BaMg2Si2 (I4/mmm), (100) face, 13.8 Å film
functional: HSEsol
computed bandgap: 0.00 eV

OsTlO3 (R-3), (11-20) face, 8.2 Å film
functional: DFT-r2SCAN
remark: doubtful: it includes the strain energy of another functional's geometry
surface energy σ: 0.52 J m-2

CdZnO2 (Pna2_1), (010) face, 10.3 Å film
functional: r2SCAN+D3(BJ)-ATM
conduction band minimum below the vacuum level: 4.97 eV

Ni8P (I4/mmm), Co_Ni (next to 11 Ni and 1 P), 1 in 24
functional: PET-OMat-S (machine-learned potential)
substitution energy E_sub: 0.12 eV